Calculated properties

HSE run on SbO(PO4) (space group C2/c), (001) surface, ending in half a plane of Sb over O, from the bulk band edges finished: E_vac − E_CBM = 4.0 eV
r²SCAN run on ZnCN2 (space group I-42d), (100) surface, ending in Zn over CN2, from the bulk band edges finished: E_vac − E_CBM = 2.3 eV
HSE run on CrAsS4 (space group C2/m), (31-3) surface, ending in S (out of CrAsS4) over CrAsS3 (out of CrAsS4) and CrAsS4, from the bulk band edges finished: E_vac − E_CBM = 5.6 eV
r2SCAN+rVV10 run on C20H12FeN8Pd (space group P-1), (001) surface, ending in 2 H over N, from the bulk band edges finished: E_vac − E_CBM = 3.3 eV
HSE run on Sm(SeO3)Cl (space group Pnma), (101) surface, ending in O over Se, from the bulk band edges (remark: 4f levels left out) finished: E_vac − E_CBM = 2.4 eV
HSE run on CdZnSeS (space group P3m1), (10-12) surface, ending in half a plane of S over Cd, from the bulk band edges finished: E_vac − E_CBM = 4.9 eV
r2SCAN+U run on Gd2NiO4 (space group I4/mmm), (101)-oriented surface, O termination above Gd, from the bulk band edges finished: E_vac − E_CBM = 2.1 eV
r²SCAN run on Ca11Si4O18S (space group I4/mmm), (101)-oriented surface, Ca termination above 2 O, from the bulk band edges finished: E_vac − E_CBM = 1.1 eV
HSE run on 3R-molybdenum(IV) selenide, (0001)-oriented surface, Se termination above Mo, from the bulk band edges finished: E_vac − E_CBM = 3.9 eV
HSE run on terbium ferroborate (TbFe3(BO3)4) (space group R32), (10-11)-oriented surface, O termination above O and B, from the bulk band edges (remark: 4f levels left out) finished: E_vac − E_CBM = 4.3 eV
HSE run on Zn2Fe(PO4)2·4H2O (space group P2_1/c), (102)-oriented surface, O termination above H, from the bulk band edges finished: E_vac − E_CBM = 2.5 eV
r2SCAN+U run on Fe2GeO4 (space group I41/a), (110) surface, ending in Fe2O4 over Ge, from the bulk band edges finished: E_vac − E_CBM = 3.5 eV
HSE run on SrAl2SiO3N2 (space group P212121), (010) surface, ending in Sr over N (out of AlN), Al (out of AlN) and O, from the bulk band edges finished: E_vac − E_CBM = 1.3 eV
r²SCAN run on Ca2SnO2S2 (space group C2/m), (111) surface, ending in O over S, from the bulk band edges finished: E_vac − E_CBM = 2.7 eV
r2SCAN+rVV10 run on Ca2GeS4 (space group Pnma), (010) surface, ending in half a plane of Ca over S, from the bulk band edges finished: E_vac − E_CBM = 2.5 eV
r²SCAN run on ZnP2N4 (space group R-3), (10-11) surface, ending in ZnN3 over PN, from the bulk band edges finished: E_vac − E_CBM = 2.1 eV